Computed values

The (001) facet of AlZn2Ti (space group P4/mmm, #123) was studied in r2SCAN meta-GGA, where its E_surf equals 1.83 J/m2. Within r2SCAN meta-GGA, the (310) facet of antiperovskite CdNi3N (nonmagnetic calculation) is found to have an E_surf of 1.66 J/m2.